Simulation summary

Crystal & Functional & Remark & Ideal work of separation (unrelaxed) [J m⁻²] & Interlayer spacing at the contact [Å] & Work function Φ of the contact [eV] & Vacuum level shift on adding the 2D layer [eV] \\
\hline
monolayer MoSSe (S side down) on Au(110) & r²SCAN+rVV10 & - & 0.842 & 2.453 & 5.046 & -0.978 \\
monolayer WSSe (S side down) on TiN(110) & r²SCAN+rVV10 & - & 1.150 & 2.534 & 3.065 & 0.581 \\
monolayer ZrSe2 on Ti3C2Cl2 & r²SCAN+rVV10 & - & 0.246 & 3.377 & 4.527 & 0.655 \\
1L WS$_2$/NbSe$_2$ & r²SCAN+rVV10 & - & 0.305 & 3.366 & 5.788 & -0.223 \\
1L ZrS$_3$/NbSe$_2$ & r²SCAN+rVV10 & - & 0.282 & 3.353 & 5.779 & -0.118 \\
1L MoSi$_2$N$_4$/Cr(100) & r²SCAN+rVV10 & - & 1.268 & 2.197 & 4.119 & -0.663 \\
1L BiOI/ZrC(100) & r²SCAN+rVV10 & - & 0.384 & 3.382 & 4.030 & 0.288 \\
1L MoSSe (S side down)/As(01$\bar{1}$2) & r²SCAN+rVV10 & - & 0.384 & 3.181 & 4.512 & -0.531 \\
1L WSi$_2$N$_4$/Sb(01$\bar{1}$2) & r²SCAN+rVV10 & - & 0.307 & 3.519 & 4.132 & -0.225 \\
1L SnSe$_2$/Os(10$\bar{1}$0) & r²SCAN+rVV10 & the sheet didn't stay whole & 5.615 & 1.65 & 5.230 & 0.155 \\
monolayer h-BN on TiTe2 & r²SCAN+rVV10 & - & 0.254 & 3.621 & 5.017 & -0.191 \\
1L α-In$_2$Se$_3$ (octahedral In down)/Cr(100) & r²SCAN+rVV10 & the sheet didn't stay whole & 6.128 & 1.506 & 4.171 & 0.259 \\